Within r²SCAN, the Si vacancy on Si-terminated C54 TiSi2(111) (top atoms shifted to the lowest form found in the cut's own cell, with a the shortest axis and c the longest) (remark: this method missed its lab check on pure metals' adatoms; its lowest form is 2 × Si vacancy plus Si adatom; a lower path may exist; a lower form of the defect may exist; the path runs obliquely to this direction) is found to have a migration energy along [-110] of 1.06 eV, an activation energy for diffusion along [-110] (formation + migration), stoichiometric crystal at 300 °C of 1.47 eV, a saddle-point energy E_sp for jumps parallel to [-110], measured from the unreconstructed defect of 0.85 eV, a migration barrier across [-110] of 1.06 eV, a ΔE_f + ΔE_m for diffusive transport perpendicular to [-110], stoichiometric crystal at 300 °C of 1.47 eV and a saddle-point energy E_sp for jumps transverse to [-110], measured from the unreconstructed defect of 0.85 eV.
Within r²SCAN-D4/SMD//B3LYP-D4, the aqueous cleavage of the Ti-O bond of TiF3-OTi(OH)3 (a cluster model of TiO2) by OH⁻ (3 further explicit waters, etchant at 1 mol/L, hydrolysis) (remark: this method missed its lab check; the metal has fewer neighbors than in many solids, so may react far more easily than its film; the metal may hold too few waters; ωB97M-V's barriers on metals are below measured ones; forms with a further bridge, which can be much lower, were left out) is found to have a maximum Gibbs energy rise from the reactants or any minimum to a later transition state at 25 °C of 43.5 kJ/mol and a log10 of the Eyring rate constant per bond (s⁻¹) at 25 °C and 1 M etchant of 5.2.
a perovskite CaTiO3 supercell of 8 formula units with 1 Ca vacancy and 1 O vacancy (lowest-energy config. found, stress = 0, SG P1, pseudocubic a ≤ b ≤ c, single domain, 0 K, const. strain) was studied in PBEsol (remark: the same calculation in r2SCAN+rVV10 missed its lab check; functionals give different space groups; seems to include a switch that may be irreversible; the cell is polar, so this may be a frozen ferroelectric's response; r2SCAN+rVV10 overestimates undoped CaTiO3's permittivity), where its differential permittivity along c averaged over fields from −1 to +1 MV/cm equals 160, its ΔP_c at 1 MV/cm (E ∥ c, stiffer sense) equals 14.06 μC cm⁻², its stored energy per unit volume at 1 MV/cm applied along c in the stiffer sense equals 3.60 J/cm³, its field-induced polarization at 1 MV/cm along c (softer field polarity) equals 14.08 μC cm⁻² and its c-axis energy storage density (ESD) at 1 MV/cm for the softer polarity equals 3.70 J/cm³.
polar Pca2₁ HfO2 with cation-site fractions of 6.25% Y and 6.25% Ta (cell and ions relaxed to zero stress, single Hf28Y2Ta2O64 SQS cell) was studied in r²SCAN+rVV10, where its ρ equals 10.224 g/cc and its effective IR-active phonon frequency equals 306 1/cm.
Within RPBE//rev-vdW-DF2, the dissociation of adsorbed MoHCl4 into adsorbed MoCl4 and H on Mo(110) (remark: the saddle is mainly another motion than the bond's breaking) is found to have an activation energy from the adsorbed reactant of 0.29 eV.
the reaction 7/12 WSi2(s) + SiH3N(CH3)2(g) → 1/4 Si3N4(s) + 17/12 SiC(s) + 7/12 WC(s) + 9/2 H2(g) was studied in r²SCAN+rVV10//rev-vdW-DF2 (remark: not checked against measurements), where its electronic energy change of the reaction, ΔE equals -1.62 eV, its reaction free energy ΔG(T = 200 °C, p_i = 1 bar for each gas) equals -3.89 eV, its reaction free energy ΔG(T = 300 °C, p_i = 1 bar for each gas) equals -4.21 eV and its reaction free energy ΔG(T = 400 °C, p_i = 1 bar for each gas) equals -4.55 eV.
Ir on Si's site in alpha-quartz SiO2 (P3221) (charge -3, spin 1, about C1 symmetry, nucleus: O with 2 Si at 1.61 Å, 3.37 Å from the atom with the most spin) was studied in r²SCAN on HSE06 geometries (remark: the ground state is unsure), where its eQV_zz/h at the ¹⁷O nucleus equals -5.54 MHz and its site spin magnetisation (Voronoi-cell integration) equals 0.022 electrons.
A surface Ru atom (bonded to 9 Ru, and to S of the adsorbate; level with the adsorbate-free surface's top heavy atom; one of 2 alike) beside reacted MeSH (split into CH3S (on Ru) and H (on Ru)) on bare Ru(0001) surface (coverage 0.99 × 10¹⁴ cm⁻²) was studied in r²SCAN+rVV10 (remark: other products may be lower), where its minimum bond distance r_min(Ru–Ru) equals 2.59 Å, its longest Ru–Ru bond equals 2.81 Å and its surface–adsorbate Ru–S bond length equals 2.28 Å.
the gas-phase ligand-exchange reaction SiH2Cl2 + SiH3N(CH3)2 → SiHCl2N(CH3)2 + SiH4 was studied in ωB97M-V//ωB97X-D3(BJ) (remark: not checked against measurements), where its ΔH_rxn at 298 K equals -33.7 kJ/mol, its Gibbs free energy of the products relative to the reactants at 100 °C and 1 bar equals -26.0 kJ/mol, its Gibbs free energy of the products relative to the reactants at 200 °C and 1 bar equals -23.5 kJ/mol, its Gibbs free energy of the products relative to the reactants at 300 °C and 1 bar equals -21.0 kJ/mol and its Gibbs free energy of the products relative to the reactants at 400 °C and 1 bar equals -18.4 kJ/mol.
As on C's site in Si2CN4 (Aea2) (with the pure elements as reservoirs) was studied in r²SCAN with HSE06 band edges (remark: not converged with the cell's size; not checked against measurements), where its formation energy for E_F in the middle of the band gap equals 2.10 eV and its q minimizing the formation energy E_f(q) at E_F = E_g/2 above the VBM equals -1 e.
Within PBEsol, the 8-formula-unit CaTiO3 perovskite supercell with 3 Sn substituted for Ti (single SQS, relaxed to zero stress) (remark: not checked against measurements) is found to have an energy with respect to 0.625 CaTiO3 + 0.375 CaSnO3 in their perovskite phases of 39.8 meV per formula unit.
Within ωB97M-V//r²SCAN+rVV10, the etch step *Ga + *OH + HBr(g) → *Ga-Br + H2O(g) (HBr turning OH into H2O) on GaAs(110), with one OH on each top Ga and one H on each top As (1.35 nm² cell) (remark: not checked against measurements; the surface is metastable, as it has a lower form) is found to have an E_rxn, isolated reactants to isolated products of -1.00 eV, a reaction energy from the separated reactants to the adsorbed products, before desorption of -1.42 eV and an energy to desorb the gaseous product of 0.41 eV.
polar orthorhombic (Pca21) ZrO2 with Zn on 3.12% of the cation sites and compensating vacancies on 1.56% of the O sites ((111) film, in-plane biaxial strain -2%, a single quasi-random Zr31ZnO63 configuration) was studied in r²SCAN+rVV10, where its average Z*_Born(Zn) equals 2.43 e, its average Z*_Born(Zr) equals 5.35 e and its average Z*_Born(O) equals -2.67 e.
Within ωB97M-V//ωB97X-D3(BJ), the gas-phase dissociative ionization e⁻ + HfCl3(NHMe) → HfCl3 + NHMe⁺ (rearranged) + 2 e⁻ (remark: not checked against measurements) is found to have a thermodynamic threshold (T = 0 K) of 10.36 eV.
Within rev-vdW-DF2, the reaction COOH* → CO* + OH* on Al/Ni-terminated NiAl(110) (remark: not checked against measurements) is found to have a reaction energy with each species adsorbed separately of -0.62 eV.
An O atom (bonded to 1 In and 2 Ga at 1.90 to 2.11 Å) in amorphous InGaZnO4 (cooled at 3 K/ps) (defect-free, quenched sample 1) was studied in r²SCAN (remark: such values missed their lab check; a learned potential made the glass), where its ¹⁷O NMR quadrupolar coupling parameter C_Q equals 4.05 MHz and its asymmetry η_Q of the quadrupole coupling tensor equals 0.57.
Within B3LYP-D4/C-PCM with no outer waters, the aqueous species Si(C4H4O5)(OH)3⁻ (trigonal bipyramidal, singlet, ligand bound by 1 alcohol O and 1 carboxyl O, protonated at carboxyl O; ligand, in any protonation state: L-malate) is found to have a maximum harmonic vibrational wavenumber of 3826 1/cm.
Within ωB97M-V//ωB97X-D3(BJ), the unimolecular decomposition FeI2⁻ → I + FeI⁻ in vacuum (remark: not checked against measurements) is found to have a 0 K dissociation energy of 4.02 eV.
Within transition-state theory on r²SCAN+rVV10, the etch step H2O2(g) → H2O (near the surface, with no covalent bond to it) + O (on a further Si and a further H), with the surface's Si-H parted (the first reaction of H2O2 near the Si-Si back bond of (*Si)Si(OH)3; once the site has reacted with 2 H2O) on H-Si(111) surface with each top Si atom singly terminated (cell area 1.15 nm²) (remark: this method missed its lab check on barriers; another bond may react more easily) is found to have a log10 of the rate of passage through the TS in s⁻¹ per free site from the gas-phase reactant at 1 Torr and 25 °C of 0.1, a log10 of the rate of passage through the TS in s⁻¹ per free site from the gas-phase reactant at 1 Torr and 250 °C of 0.4, a log10 of the rate of passage through the TS in s⁻¹ per free site from the gas-phase reactant at 1 Torr and 600 °C of 0.8, a log₁₀ of the surface reaction rate constant k (s⁻¹) from the adsorbed state at 25 °C of 1.7, a log₁₀ of the surface reaction rate constant k (s⁻¹) from the adsorbed state at 250 °C of 6.1 and a log₁₀ of the surface reaction rate constant k (s⁻¹) from the adsorbed state at 600 °C of 8.5.
Within B2GP-PLYP-D3(BJ)//ωB97X-D3(BJ), the dissociative attachment of a free electron to SbClBr2 (gas phase, products SbClBr⁻ and Br) (remark: not checked against measurements; a ground state's spin is unsure) is found to have a thermodynamic threshold (T = 0 K) of 0.88 eV.
Within r²SCAN ΔSCF, an In atom (with a share of the trapped electrons; neighbours O at 2.12, 2.16, 2.22 and 2.35 Å; nearest metal In at 2.86 Å; 1.89 Å from the defect) at an O vacancy (charge 0; the missing O was bonded to 3 In; nearest metals In at 1.5 Å, In at 1.9 Å, In at 2.9 Å, In at 3.5 Å and In at 3.7 Å) in amorphous In-Ga-Zn oxide (In:Ga:Zn = 4:1:1) (remark: not checked against measurements; a learned potential made the glass; the structure isn't a minimum in HSE06) is found to have an indium 3d core-level binding energy minus its mean value in the film without defects of -0.17 eV.
Within scalar-relativistic r²SCAN, the manganese–yttrium neutral-atom pair in isolation (b = 0 trajectory on the lowest electronic state found, as a function of relative translational energy) (remark: not checked against measurements) is found to have a r_min at 1 eV of 1.772 Å, a r_min at 3 eV of 1.627 Å, a r_min at 10 eV of 1.442 Å, a r_min at 30 eV of 1.241 Å, a r_min at 100 eV of 1.005 Å and a r_min at 300 eV of 0.800 Å.
the gas-phase DEA process e⁻ + Sb(OH) → Sb + OH⁻ was studied in PBE0-D3(BJ)//ωB97X-D3(BJ) (remark: not checked against measurements), where its thermodynamic threshold (T = 0 K) equals 1.42 eV.
Within LAK + Boltzmann transport with a constant mean free path, YNiGe2 (Cmcm) (r2SCAN structure, axes a < c < b) (remark: not checked against measurements) is found to have a [ρ(B) − ρ(0)]/ρ(0) (orbital, B ⊥ J, mean of three axes, Bλ = 100 T nm) of 2.2 %, a [ρ(B) − ρ(0)]/ρ(0) (orbital, B ⊥ J, mean of three axes, Bλ = 1000 T nm) of 47 %, a longitudinal orbital magnetoresistance Δρ/ρ at Bℓ = 100 T nm, averaged over three axes of 0.93 % and a longitudinal orbital magnetoresistance Δρ/ρ at Bℓ = 1000 T nm, averaged over three axes of 17 %.
Within harmonic transition-state theory on r²SCAN+rVV10//rev-vdW-DF2, the reaction Al(CH3)3* → Al(CH3)2* + CH3* on Al/Co-terminated CoAl(110) (remark: the same calculation in rev-vdW-DF2 missed its lab check on barriers; it probably has a faster way to split; DFT didn't follow the whole path; the slab's lower magnetic state isn't used) is found to have a log10 k_fwd (s⁻¹) at 200 °C of 11.6, a log10 k_fwd (s⁻¹) at 300 °C of 11.8, a log10 k_fwd (s⁻¹) at 400 °C of 11.8, a base-10 logarithm of the per-site reverse rate constant in s⁻¹ at 300 °C and unit coverages of 5.8 and a log10 of the reactive sticking probability at 300 °C of 0.0.
Within rev-vdW-DF2//r²SCAN+rVV10, the reaction Al(CF3COO)2* + CF3COOH(g) → Al(CF3COO)3* + H* (on O) at a top Al atom (originally bonded to 3 O) on bare amorphous Al2O3 (1.11 nm² cell) (remark: not checked against measurements; crowded by its periodic images; one patch of a glass that a learned potential made) is found to have an energy change on ligand uptake of -1.51 eV.
Within r²SCAN ΔSCF on r²SCAN+rVV10 geometries, a surface Zn atom (bonded to 4 O; 1.3 Å below the adsorbate-free surface's top heavy atom; one of 2 alike) beside reacted HBr (split into Br (on Zn) and H (on O)) on hydroxylated wurtzite ZnO(0001), with 5.6 bridging OH per nm² (coverage 0.92 per nm²) (remark: its lab check passed, but had no case like this; the slab has an unscreened polarization field; the slab's own field lowers the top's lines by roughly 0.2 eV against the substrate's; other products may be lower) is found to have a zinc 2p3/2 core-electron binding energy shift (ΔCEBE) from the same level in the substrate of 0.49 eV and a Zn 2p3/2 XPS shift due to initial-state effects, measured from the substrate's own peak of 0.29 eV.
An ordered monolayer of the carboxylic acid C3H6O2 (R-COOH → RCOO* + H*, R = ethyl, H* on a surface anion) on bare Cu2O(111) surface (grafting density 3.23 molecules/nm², 1 per simulation cell) was studied in optB88-vdW on rev-vdW-DF2 geometries (remark: not checked against measurements; a non-stoichiometric surface may be more stable; protons moved, so the layer isn't quite the equation's product; includes a rearrangement of the surface), where its reaction energy per molecule relative to the uncoated surface and gas-phase molecules (negative = favorable) equals -1.81 eV.
Within HSE06, the H interstitial paired with a B atom occupying a Si lattice site in beta-Si3N4 (P63/m, hexagonal) (net magnetization 0 μB (q = 0), 1 μB (q = -1), metastable geometry for q = -1) (remark: it has rearranged away from the named sites; one charge is never the lowest (negative U); from an extrapolated curve; such values missed their lab check) is found to have a lattice relaxation energy in charge state -1, starting from the relaxed structure of charge state 0 of 1.12 eV.
Within ωB97X-D3(BJ), gaseous InMe(NHtBu) (name: (tert-butylamido)(methyl)indium) is found to have a zero point energy (ZPE) of 4.720 eV.
Within HSE06 on r²SCAN geometries, an O atom (neighbours Ga at 1.81 Å (which has 4 O), Ga at 1.84 Å (4 O), Ga at 2.12 Å (5 O); H at 2.09 Å; 2.09 Å from the defect) at interstitial H (charge 0; as H on metal; nearest metals Ga at 2.0 Å, Ga at 2.1 Å, Ga at 2.3 Å, Ga at 2.5 Å and Ga at 3.0 Å) in amorphous Ga-Zn-O with Ga:Zn = 5:1 (remark: a learned potential made the glass; this form is never the stable one in HSE06) is found to have an isotropic ¹⁷O hyperfine constant a_iso of -46.0 MHz, a principal ¹⁷O hyperfine coupling constant of smallest magnitude of -21.0 MHz, a principal value of A(¹⁷O) with the second-largest magnitude of -21.0 MHz and a largest-magnitude principal component of the oxygen-17 hyperfine interaction of -95.0 MHz.
subsurface fluorine occupying an interstitial position in Si-terminated tetragonal MoSi2(112) (F areal density 1.2 nm⁻², energetically preferred site between 2.15 and 4.3 Å deep) was studied in BEEF-vdW on rescaled rev-vdW-DF2 geometries (remark: the same calculation in rev-vdW-DF2 missed its lab check on pure metals), where its reaction energy for HF(g) → F(absorbed) + ½ H2(g) (negative if exothermic) equals 4.51 eV and its energy relative to adsorbed F equals 6.26 eV.